Computed values

- HfPtSe3Te (Cm, monoclinic), atomically thin sheet, 2 ML: DFT (r2SCAN) (remark: doubtful) E_vac − E_VBM 4.74 eV
- Si4CGe3 (P3m1, trigonal), (11-20) slab, 7.4 Å thick layer: r²SCAN+rVV10 E_vac − E_VBM 5.10 eV
- InGa2P3 (C2/m, monoclinic), (100) slab, 11.9 Å thick layer: DFT-PBEsol E_vac − E_VBM 4.60 eV
- TiSnS2Se2 (Imm2, orthorhombic), (110) slab, 15.3 Å thick layer: DFT (r2SCAN) E_vac − E_VBM 6.11 eV
- Mg3MoN3 (Cmcm), (001) surface, 4.4 Å film: DFT (r2SCAN) E_vac − E_VBM 2.97 eV
- RbSnInCl6 (P312, trigonal), (11-20) slab, 7.0 Å thick layer: DFT-PBEsol E_vac − E_VBM 6.78 eV
- SnGe2 (C2/m, monoclinic), (100) slab, H-terminated 6.3 Å slab: DFT-PBEsol E_vac − E_VBM 4.63 eV
- Sr2PbSnO6 (P2_1/c, monoclinic), (010) slab, 8.8 Å thick layer: hybrid DFT (HSE06) E_vac − E_VBM 6.94 eV
- Ba4N2HBr (R-3m), (11-20) surface, 4.0 Å film: DFT (LDA) E_vac − E_VBM 1.77 eV
- Al2PAs, (110) film, about 8 Å thick, with Sb for the outermost As: DFT (r2SCAN) E_vac − E_VBM 5.58 eV
- MgPbSnSe3 (P3m1, trigonal), (11-20) slab, 4.1 Å thick layer: DFT-PBEsol E_vac − E_VBM 5.13 eV
- TiCl2, vanadium substitutional on titanium in a sheet, 1-in-12 replacement: DFT (r2SCAN) E_vac − E_VBM 3.97 eV
- ordered ZnS0.25Se0.75 (P3m1, trigonal), (11-20) slab, 5.9 Å thick layer: DFT (r2SCAN) E_vac − E_VBM 6.24 eV
- Y3C2 (P-3m1, trigonal), (11-20) slab, 7.2 Å thick layer: SG4 E_vac − E_VBM 2.28 eV
- FeNb2O6 (C2/m, monoclinic), (010) slab, 3.7 Å thick layer: r²SCAN+rVV10 E_vac − E_VBM 4.39 eV
- RbGeSbBr6 (P312), (11-20) surface, 10.8 Å film: sX-LDA E_vac − E_VBM 6.92 eV
- CaInO2Cl (C2/m, monoclinic), (100) slab, 10.8 Å thick layer: DFT (r2SCAN) E_vac − E_VBM 6.64 eV
- FrNa2P (Pmmn, orthorhombic), (100) slab, 7.4 Å thick layer: r²SCAN+D4 E_vac − E_VBM 2.65 eV
- LaFI2, Bi_La in a sheet, 1-in-9 replacement: HSEsol E_vac − E_VBM 7.14 eV
- scheelite-type CaMoO4 (I41/a), (001) surface, 8.5 Å film: DFT (r2SCAN) E_vac − E_VBM 7.75 eV
- CaSb2F12 (C2, monoclinic), atomically thin sheet, 2 ML: HSEsol E_vac − E_VBM 12.48 eV
- CdClI, Br_Cl in a sheet, 1-in-12 replacement: DFT (LDA) E_vac − E_VBM 6.29 eV
- ScOCl, I_Cl in a sheet, 1-in-8 replacement: DFT (LDA) (remark: doubtful) E_vac − E_VBM 7.27 eV
- Cu2SiSeTe2 (Cmc2_1, orthorhombic), (010) slab, 3.5 Å thick layer: WC E_vac − E_VBM 4.81 eV